Simulation summary

[GGA-PBEsol] WSe2, 2D form: ionization energy = 5.14 eV